Computed values

formula & symmetry & case & method & remark & result \\
\hline
the reaction Sc(MeCp)3* → Sc(cyclo[C(CH2)CHCHCHCH])(MeCp)2* + H* on Al/Sc-terminated Al3Sc(111) precovered with 10.3 Sc per nm² & - & 2.03 nm² cell & RPBE//rev-vdW-DF2 & the surface itself rearranges; only an estimate, as no saddle converged; a reactant or product has no intact minimum; it binds differently on the clean surface & energy of the transition state less that on the clean surface, both relative to the gas -1.35 eV \\
α-quartz GeO2 & P3121 & Hf on Ge's site next to interstitial H, charge +1, C1 symmetry, local vibrational mode: the 3rd highest of 3, mostly of atoms other than the defect's H, in a phonon gap & RPBE at r²SCAN's lattice & its lab check passed, but had no case like this; may lie within the host's longitudinal optical band & harmonic wavenumber 612 cm-1 \\